a-SiO2 with an OH site density of 4.1 sites/nm², MoCl5 adsorbed on a full inhibitor layer of dichlorodimethylsilane (bound by SiMe2Cl2 + H* → SiC2H6Cl* + HCl; 2.8 per nm²), less one molecule per cell,, 1.45 nm² surface unit cell
functional: transition-state theory on r2SCAN+rVV10
remark: not checked against measurements; one patch of a glass that a learned potential made; the slab has a lower form; with estimated vibrations
Arrhenius desorption activation energy of the intact molecule at 400 °C: 0.52 eV
log10 of the attempt frequency for molecular desorption in s⁻¹ at 400 °C: 16.5
log10 of the first-order rate constant for molecular desorption in s⁻¹ at 250 °C: 11.5
log10 of the first-order rate constant for molecular desorption in s⁻¹ at 400 °C: 12.6

β-Si3N4(0001) surface with OH and NH densities of 6.0 and 6.0 nm⁻², respectively, (1,3-cyclohexadiene)(p-cymene)ruthenium adsorbed, 1.50 nm² surface unit cell
functional: transition-state theory on HSE06-D3(BJ)//r2SCAN+rVV10
remark: not checked against measurements; the slab has a lower form
Arrhenius desorption activation energy of the intact molecule at 250 °C: 0.79 eV
log10 of the first-order rate constant for molecular desorption in s⁻¹ at 150 °C: 9.1
log10 of the first-order rate constant for molecular desorption in s⁻¹ at 250 °C: 10.9
log10 of the first-order rate constant for molecular desorption in s⁻¹ at 350 °C: 12.1
log10 of the first-order rate constant for molecular desorption in s⁻¹ at 450 °C: 13.0

amorphous Al2O3 with 7.2 OH per nm², carrying the product of Mo(cht)(CO)3 → Mo(cht)(CO)2* + CO, H2 adsorbed, 1.11 nm² surface unit cell
functional: transition-state theory on optB88-vdW//r2SCAN+rVV10
remark: not checked against measurements; one patch of a glass that a learned potential made; the slab has a lower form
Arrhenius desorption activation energy of the intact molecule at 250 °C: 0.07 eV
log10 of the first-order rate constant for molecular desorption in s⁻¹ at 150 °C: 12.4
log10 of the first-order rate constant for molecular desorption in s⁻¹ at 250 °C: 12.6
log10 of the first-order rate constant for molecular desorption in s⁻¹ at 350 °C: 12.7
log10 of the first-order rate constant for molecular desorption in s⁻¹ at 450 °C: 12.8

bare W(110), MoCl5 adsorbed on a full inhibitor layer of benzotriazole (bound by benzotriazole → C6H5N3*; 2.0 per nm²), less one molecule per cell,, 1.48 nm² cell
functional: transition-state theory on optB88-vdW//r2SCAN+rVV10
remark: not checked against measurements; with estimated vibrations
Arrhenius desorption activation energy of the intact molecule at 400 °C: 6.05 eV
log10 of the first-order rate constant for molecular desorption in s⁻¹ at 250 °C: -39.7
log10 of the first-order rate constant for molecular desorption in s⁻¹ at 400 °C: -26.7
log10 of the first-order rate constant for molecular desorption in s⁻¹ at 550 °C: -18.4

a-HfO2 with an OH site density of 6.7 sites/nm², HfCl4 adsorbed on a full inhibitor layer of iodoethane (bound by EtI → C2H5* + I*; 1.7 per nm²), 1.19 nm² surface unit cell
functional: transition-state theory on rev-vdW-DF2//r2SCAN+rVV10
remark: not checked against measurements; one patch of a glass that a learned potential made; with estimated vibrations
Arrhenius desorption activation energy of the intact molecule at 250 °C: 1.37 eV
log10 of the first-order rate constant for molecular desorption in s⁻¹ at 150 °C: 1.9
log10 of the first-order rate constant for molecular desorption in s⁻¹ at 250 °C: 5.0
log10 of the first-order rate constant for molecular desorption in s⁻¹ at 350 °C: 7.1

pristine Ru(0001), trimethylaluminium adsorbed on a full inhibitor layer of aniline (bound by aniline → C6H6N* + ½ H2; 1.9 per nm²), 1.57 nm² surface unit cell
functional: transition-state theory on optB88-vdW//r2SCAN+rVV10
remark: not checked against measurements; with estimated vibrations
Arrhenius desorption activation energy of the intact molecule at 250 °C: 1.49 eV
log10 of the first-order rate constant for molecular desorption in s⁻¹ at 150 °C: 0.7
log10 of the first-order rate constant for molecular desorption in s⁻¹ at 250 °C: 4.1
log10 of the first-order rate constant for molecular desorption in s⁻¹ at 350 °C: 6.4

pristine Cu(111), RuO4 adsorbed on a full inhibitor layer of iodoethane (bound by EtI → C2H5* + I*; 2.7 per nm²), less one molecule per cell,, 1.48 nm² surface unit cell
functional: transition-state theory on optB88-vdW//r2SCAN+rVV10
remark: not checked against measurements; with estimated vibrations
Arrhenius desorption activation energy of the intact molecule at 250 °C: 2.88 eV
log10 of the first-order rate constant for molecular desorption in s⁻¹ at 150 °C: -17.3
log10 of the first-order rate constant for molecular desorption in s⁻¹ at 250 °C: -10.8
log10 of the first-order rate constant for molecular desorption in s⁻¹ at 350 °C: -6.3